Simulation summary

ferroelectric orthorhombic (Pca2_1) Hf$_{0.5}$Zr$_{0.5}$O$_2$ with 6.25% uncompensated oxygen vacancies (per O site), fully relaxed, single Hf$_{16}$Zr$_{16}$O$_{60}$ SQS by r²SCAN+rVV10 -> effective coordination number (ECN) of Hf 6.6, average bond length of Hf 2.130 Å, effective coordination number (ECN) of Zr 6.0, average bond length of Zr 2.136 Å, effective coordination number (ECN) of O 3.4, average bond length of O 2.131 Å